DFT results

Within r²SCAN, the Y_Al–Vac_Al complex in aluminum nitride (spin-polarized, total moment 1 μB at charge state -2 and 0 μB at charge state -3, not the lowest-energy structure but a metastable one at charge state -2) (remark: this method missed its lab check) is found to have a transition level ε(3-/2-) measured from the VBM of 2.23 eV and a transition level ε(3-/2-) measured down from the CBM of 2.67 eV. The O_i defect in cubic yttrium oxide (energetically preferred configuration in each charge state) was studied in DD-r2SCAN (remark: not checked against measurements), where its transition level ε(0/1+) measured from the VBM equals 1.42 eV, its dε(+1/0)/dP, referenced to the VBM equals -8 meV/GPa and its pressure derivative of the (+1/0) level depth below the conduction-band minimum equals 38 meV/GPa. The As_i defect in anatase titanium dioxide was studied in r2SCAN with HSE06 band edges (remark: a lower state may be missing; a charge may not be stable; an unsure finite-size correction; the host's gap is unsure), where its transition level ε(3+/5+) measured from the VBM equals 2.91 eV and its transition level ε(3+/5+) measured down from the CBM equals 0.72 eV. Within HSE, the Ge_Hf defect in hafnium silicate [I4_1/amd] (remark: the host's gap may be too narrow) is found to have a transition level ε(2-/0) measured from the VBM of 3.95 eV and a transition level ε(2-/0) measured down from the CBM of 3.26 eV. The Gd_C defect in cubic diamond (carbon) was studied in G0W0@r2SCAN + r2SCAN relaxation energies (remark: not converged with the cell's size; the host's gap may be too narrow; not checked against measurements; 4f levels left out), where its transition level ε(0/1+) measured from the VBM equals 1.46 eV and its transition level ε(1-/0) measured from the VBM equals 2.64 eV. Mo-substitutional Si in freestanding ML MoSi2N4 was studied in r2SCAN+rVV10 (remark: such values missed their lab check), where its transition level ε(2-/1-) measured from the VBM equals 1.70 eV, its transition level ε(2-/1-) measured down from the CBM equals 0.21 eV and its position of the -1/-2 defect transition level relative to E_vac equals -3.78 eV. Within r2SCAN+rVV10 with HSE06 band edges, the In_Mo defect in 2H-molybdenum diselenide [P6_3/mmc] (remark: a charge may not be stable; this method missed its lab check) is found to have a transition level ε(2-/1-) measured from the VBM of 1.10 eV and a transition level ε(2-/1-) measured down from the CBM of 0.29 eV. adsorbed S atom (S_ad) on free-standing monolayer 1T-PtS2 was studied in HSE (remark: the defect holds the carrier little better than the perfect sheet does; such values missed their lab check), where its transition level ε(1-/0) measured from the VBM equals 2.86 eV, its transition level ε(1-/0) measured down from the CBM equals -0.17 eV and its position of the 0/-1 defect transition level relative to E_vac equals -4.16 eV.